Formula, Symmetry, Theory, RPA underestimation of the cohesive energy [eV/atom]
Mg5TeS4, I4/mmm, derived from diffusion Monte Carlo on cohesion (with LDA's fixed nodes) and from the RPA on formation and cohesion (on r2SCAN's orbitals), 0.17